Crystal & Space group & System & Theory & Result & expt. \\
\hline
Ba-Zn-In-Al compound Ba$_{2}$Zn$_{4}$In$_{3}$Al & P-4m2 & - & DFT-r2SCAN & unscreened intraband plasma energy 5.19 eV; lowest principal unscreened plasma frequency 4.59 eV; lowest plasmon energy 10.65 eV; plasmonic FOM (−Re ε/Im ε) at 633 nm 0.14; opaque-surface solar absorptance α$_{sol}$ 39 %; fraction of daylight transmitted by a 10-nm-thick film 25 % & - \\
TiVIrAl & F-43m & - & DFT-r2SCAN & G 120 GPa; Young's modulus E 297 GPa; Poisson's ratio ν 0.24; theoretical density 9.08 g cm⁻³; bulk modulus of elasticity 193 GPa; elastic anisotropy (universal index) 0.21 & - \\
Mg-Pd-Ag compound MgPd$_{2}$Ag$_{2}$ & C2/m & - & DFT-r2SCAN & unscreened intraband plasma energy 6.81 eV; lowest principal unscreened plasma frequency 6.52 eV; plasmonic FOM (−Re ε/Im ε) at 633 nm 0.60; opaque-surface solar absorptance α$_{sol}$ 31 %; fraction of daylight transmitted by a 10-nm-thick film 38 %; width of the hyperbolic region 0.00 eV & - \\
Zn3Fe2O7 & Cmc21 & - & r2SCAN+U & m$_{e}$*[010] 5.8 m_e; effective electron mass in the c direction 6.1 m_e; effective electron mass in the a direction 6.3 m_e & - \\
Y-Au-Ga compound Y$_{2}$AuGa & P2$_{1}$/m & - & DFT-r2SCAN & 4p orbital population per Ga atom (occupied states) 2.7; gallium 4p band centre (filled states only, Fermi level at zero) -1.69 eV & - \\
Rh-In-Sn compound Rh$_{2}$InSn & I4/mmm & - & DFT-r2SCAN & spectral position of the reflectivity minimum 690 nm; R at the reflectance dip 47 % & - \\
AgSbOS & P21 & - & DFT-r2SCAN & energy above the convex hull 93 meV/atom; E$_{coh}$ per atom 3.42 eV atom⁻¹; theoretical density 5.34 g cm⁻³; SOC-corrected formation energy -0.611 eV atom⁻¹ & - \\
cesium uranium niobium oxide CsUNbO$_{6}$ & P2$_{1}$/c & - & r2SCAN shifted to the HSE06 gap + SOC & long-wavelength limit of the optical refractive index n$_{∞}$ 1.83; ε$_{∞}$ 3.36; real part of the complex refractive index at 589 nm 1.87; Δn(λ → ∞) 0.082; birefringence at 589 nm 0.070; Abbe number (ν$_{d}$) 29 & - \\
C$_{14}$H$_{11}$NO$_{4}$S & P-1 & - & r2SCAN+rVV10 shifted to the HSE06 gap & refractive index at 23° from [001] at a wavelength of 589 nm 1.69; refractive index at 589 nm in a direction 30° from the b axis 1.79; refractive index at 589 nm in a direction 20° from the a axis 1.95 & - \\
silver copper aluminum selenide AgCu$_{2}$AlSe$_{4}$ & I-42m & - & DFT-r2SCAN & small-sphere absorption in water over the 400–700 nm range 6.6 μm²/μm³; small-sphere absorption in water over the 700–1350 nm range 35 μm²/μm³ & - \\
C$_{14}$H$_{15}$N$_{3}$O$_{3}$ & P-1 & - & r2SCAN+rVV10 & shortest H–O distance 0.97 Å; shortest H–N distance 1.03 Å; shortest C–H distance 1.08 Å; shortest C–O distance 1.24 Å; shortest C–N distance 1.30 Å; smallest carbon–carbon separation d$_{min}$ 1.38 Å & - \\
FeO$_{24}$Sb$_{3}$V$_{6}$ & R3 & - & DFT-HSE06 & computed energy gap 3.73 eV & - \\
chalcopyrite In$_{0.5}$Al$_{0.5}$As & I-42d & - & r2SCAN+rVV10 & E(VB) − E(VB−1) 0.00 eV & - \\
magnesium copper silicide Mg$_{2}$CuSi$_{2}$ & C2/m & - & DFT-r2SCAN & smallest silicon–silicon separation d$_{min}$ 2.34 Å; shortest Cu–Si distance 2.35 Å; shortest Mg–Si distance 2.77 Å & - \\
sodium strontium yttrium bromide NaSrYBr$_{6}$ & P-31c & - & r2SCAN+rVV10 & average electron effective mass 2.30 m_e & - \\
CaPd4Si2 & P42/mnm & - & DFT-r2SCAN & abs(C$_{Q}$) for Pd 87.5 MHz; highest NQR transition frequency for Pd 26.2 MHz; silicon electric field gradient (V$_{zz}$) 1.53 ×10²¹ V/m²; asymmetry parameter η of the Si EFG tensor 0.33 & - \\
Yb-Cu compound YbCu$_{2}$ & Imma & - & DFT-r2SCAN & Im ε$_{inter}$ at ħω = 3 eV 8.5; Im ε$_{inter}$ at ħω = 5 eV 4.2 & - \\
lithium hafnium selenide Li$_{2}$HfSe$_{3}$ & C2/m & - & DFT-r2SCAN & computed energy gap 1.62 eV & - \\
niobium telluride Nb$_{3}$Te$_{5}$ & P1 & - & r2SCAN+rVV10 & ΔE$_{f}$ -0.51 eV atom⁻¹ & - \\
C$_{2}$GeSV$_{4}$ & P-6m2 & - & DFT-r2SCAN & G 113 GPa; Young's modulus E 286 GPa; Poisson's ratio ν 0.26; theoretical density 6.02 g cm⁻³; bulk modulus of elasticity 199 GPa; elastic anisotropy (universal index) 0.44 & - \\
21H-SiC & P3m1 & - & GW (G0W0@r2SCAN) & computed energy gap 2.88 eV & SiC (6H, P63mc): band gap 3.02 eV (indirect) \\
Mg-Rh-Sn compound Mg$_{6}$RhSn$_{2}$ & P-62m & - & DFT-r2SCAN & 4d orbital population per Rh atom (occupied states) 9.0; rhodium 4d band centre (filled states only, Fermi level at zero) -2.20 eV; 5s orbital population per Sn atom (occupied states) 1.8; tin 5s band centre (filled states only, Fermi level at zero) -7.31 eV; 5p orbital population per Sn atom (occupied states) 3.9; tin 5p band centre (filled states only, Fermi level at zero) -2.63 eV & - \\
Sr-Ag-Sn compound SrAgSn & Pnma & Mössbauer hyperfine parameters of 119Sn & DFT-r2SCAN & tin isomer shift referenced to SnO$_{2}$ or CaSnO$_{3}$ 1.97 mm/s; QS(Sn) -1.01 mm/s; tin electric field gradient (V$_{zz}$) 12.1 ×10²¹ V/m²; asymmetry parameter η of the Sn EFG tensor 0.23 & - \\
AlCl4 & P-1 & - & r2SCAN+rVV10 & computed energy gap 3.26 eV & - \\